ScZr<sub>6</sub>In (P-6m2, No. 187) was studied in DFT (r2SCAN), where its modulus of rigidity equals 44 GPa and its modulus of elasticity in tension equals 114 GPa.
Within r2SCAN+rVV10, Rb<sub>3</sub>AuHg<sub>2</sub>Pb<sub>2</sub> (C2/m, No. 12) is found to have a modulus of rigidity of 8 GPa and a modulus of elasticity in tension of 21 GPa.
Within DFT (r2SCAN), Gd<sub>3</sub>In (Pm-3m, No. 221) is found to have a modulus of rigidity of 32 GPa and a modulus of elasticity in tension of 79 GPa.
triclinic TlSbS<sub>2</sub> was studied in DFT (r2SCAN), where its modulus of rigidity equals 8 GPa and its modulus of elasticity in tension equals 21 GPa.
Within DFT (PBE), NaB<sub>2</sub>F<sub>7</sub> (Pnn2, No. 34) is found to have a modulus of rigidity of 3 GPa and a modulus of elasticity in tension of 8 GPa.
ScAlC (P4/nmm) was studied in DFT (r2SCAN), where its modulus of rigidity equals 90 GPa and its modulus of elasticity in tension equals 218 GPa.
Within DFT (PBE), LuIrBeSi<sub>2</sub> (I-4m2, No. 119) is found to have a modulus of rigidity of 71 GPa and a modulus of elasticity in tension of 184 GPa.
Within r2SCAN+rVV10, Rb<sub>3</sub>LiBe<sub>4</sub>As<sub>4</sub> (Cm, No. 8) is found to have a modulus of rigidity of 13 GPa and a modulus of elasticity in tension of 32 GPa.